r2SCAN run on N2 Ru2 Ti1 V1 in Imm2 finished: density of states within about 0.2 eV of the Fermi level = 0.615 states/eV per atom, Drude plasma energy (mean over directions) = 3.803 eV, resistivity times mean free path, ρλ (mean over directions) = 11.56 10⁻¹⁶ Ω m²
HSE06 run on Au2 Hf1 in P6/mmm, on the lattice of HfCu2 finished: density of states within about 0.2 eV of the Fermi level = 0.341 states/eV per atom, mean Fermi velocity = 7.485 10⁵ m/s
optB88-vdW run on Cu1 Hf1 Zr2 in P4/mmm finished: density of states within about 0.2 eV of the Fermi level = 0.807 states/eV per atom, mean Fermi velocity = 2.928 10⁵ m/s
AM05 run on Ir1 O4 V1 in Cmmm finished: density of states within about 0.2 eV of the Fermi level = 0.606 states/eV per atom, spin polarisation near the Fermi level = 49.43 %, largest spin moment on one atom = 0.730 μB
TM run on Cu3 Ti5 in Im-3m finished: density of states within about 0.2 eV of the Fermi level = 1.747 states/eV per atom
optB88-vdW run on Hf4 Rh1 Zn1 in P4/mmm, +3% biaxial strain in the (001) plane, other dimensions held finished: density of states within about 0.2 eV of the Fermi level = 0.620 states/eV per atom
PBEsol run on Ir4 Mg1 Y1 in F-43m finished: density of states within about 0.2 eV of the Fermi level = 0.915 states/eV per atom, shear modulus (Hill average) = 70.26 GPa, Young's modulus (Hill average) = 190.1 GPa, elastic constant C11 = 270.0 GPa, elastic constant C12 = 188.4 GPa, elastic constant C44 = 101.0 GPa
SCAN run on Mg1 Rh2 Zn1 in P4/mmm finished: density of states within about 0.2 eV of the Fermi level = 0.630 states/eV per atom, mean Fermi velocity = 5.196 10⁵ m/s
PBEsol run on Ge3 Pb1 in I-42d finished: density of states within about 0.2 eV of the Fermi level = 0.088 states/eV per atom, shear modulus (Hill average) = 29.04 GPa, Young's modulus (Hill average) = 73.45 GPa, elastic constant C11 = 80.21 GPa, elastic constant C12 = 37.55 GPa, elastic constant C13 = 38.35 GPa
rVV10 run on MnAl (manganese aluminum) in P4/mmm, at 10 GPa finished: density of states within about 0.2 eV of the Fermi level = 0.978 states/eV per atom, mean Fermi velocity = 2.872 10⁵ m/s, spin polarisation near the Fermi level = -81.45 %, largest spin moment on one atom = 1.757 μB; vs measured: MnAl (τ, P4/mmm) at ambient pressure: ordered moment = 1.94 μB (for Mn)
OFR2 run on Au7 Rh1 in Fm-3m finished: density of states within about 0.2 eV of the Fermi level = 0.546 states/eV per atom
PBEsol run on Cu1 Pd1 Sr1 Zn1 in R3m finished: density of states within about 0.2 eV of the Fermi level = 0.429 states/eV per atom, mean Fermi velocity = 6.613 10⁵ m/s, shear modulus (Hill average) = 25.88 GPa, Young's modulus (Hill average) = 67.48 GPa, elastic constant C11 = 126.7 GPa, elastic constant C12 = 54.26 GPa